Computed values

Within HSE06-D3(BJ)//r²SCAN+rVV10 with a ωB97M-V cluster correction, the reaction F* + H* → HF(g) (recombinative desorption) at two neighbouring top atoms (C-F and C-H) on 4H-SiC(000$\bar{1}$) slab with the remaining surface sites capped by H atoms (calculated in a cell of 0.98 square nanometers) (remark: r2SCAN+rVV10 missed its lab check on barriers; a spin crossing wasn't calculated; its electronic state is in doubt) is found to have an activation energy of 3.49 eV and an overall barrier E$_{b}$ (biggest climb from any state to a downstream state, up to and including desorption) of 3.49 eV.

The etch step F(g) → F (on its neighbour Si), with none of the surface's bonds parted (the first reaction of F• near the Si-Si dimer bond of (*Si)2(*SiI)SiI) on Si(100)(2×1)-I, one I atop each dimer atom (simulation cell with a 1.18 nm² cross-section parallel to the surface) was studied in HSE06-D3(BJ)//r²SCAN+rVV10 (remark: this method missed its lab check on barriers; a barrierless path may exist; a higher saddle may lie on the way; another bond may react more easily; includes the strain of a crowded layer; its electronic state is in doubt; semilocal DFT tends to lower or remove radicals' barriers; the etchant has already bound at the start; the path was followed in a higher electronic state; the saddle may be that of another motion), where its barrier height measured from the initial state of the reaction path equals 0.69 eV.

The reaction O-Zr(C5H5)(OH)2* + H2O → O-Zr(OH)3* + CpH (co-reactant's ligand exchange; following O-H* + ZrCp(NMe2)3 → O-Zr(C5H5)(NMe2)2* + HNMe2 and then O-Zr(C5H5)(NMe2)2* + H2O → O-Zr(C5H5)(NMe2)(OH)* + HNMe2 and then O-Zr(C5H5)(NMe2)(OH)* + H2O → O-Zr(C5H5)(OH)2* + HNMe2; the grafted Zr is bonded to one O of the surface) on OH-terminated α-cristobalite SiO$_{2}$(101) with 4.9 OH nm⁻² as single silanols (calculated in a cell of 1.63 square nanometers) was studied in HSE06-D3(BJ)//r²SCAN+rVV10 with a ωB97M-V cluster correction (remark: r2SCAN+rVV10 missed its lab check on barriers; a higher saddle may lie on the way; a lower path may exist), where its E$_{a}$ (from the adsorbed state) equals 1.26 eV, its E$_{TS}$ relative to the separated reactants equals 0.51 eV, its backward activation energy from the adsorbed product complex equals 0.73 eV and its overall barrier E$_{b}$ (biggest climb from any state to a downstream state, up to and including desorption) equals 1.26 eV.

The reaction SiH3* + H* → SiH2* + H2(g) (elimination from an adsorbed fragment; the group's H leaves with the other site's H) at two bonded surface atoms (In-H and N-SiH3) on otherwise clean InN(10-10) (1.61 nm² cell) was studied in rev-vdW-DF2//r²SCAN+rVV10 (remark: not checked against measurements; no saddle was found), where its activation energy equals 1.87 eV.